compound & space group & system & method & result \\
\hline
4H-silicon carbide & P6$_3$mc, #186 & pair made of a N-for-C substitution and an O-for-C substitution (N$_{\mathrm{C}}$–O$_{\mathrm{C}}$), polytype 4H, defect charge +1, local symmetry C1 & r²SCAN & mean distance from O to 3 Si neighbours (for the defect's O) 1.804 Å; mean distance from N to 3 Si neighbours (for the defect's N) 1.812 Å; net spin moment 0 μB \\
β-silicon nitride & - & O-for-N substitution (O$_{\mathrm{N}}$), q = +1, C3h & RPBE at r²SCAN's lattice & mean distance from O to 3 Si neighbours (for the defect's O) 1.801 Å \\
disilicon dinitride oxide & Cmc2$_1$, #36 & O antisite on the N site (O$_{\mathrm{N}}$), q = +1, point group C1 & RPBE at r²SCAN's lattice & mean distance from O to 3 Si neighbours (for the defect's O) 1.794 Å \\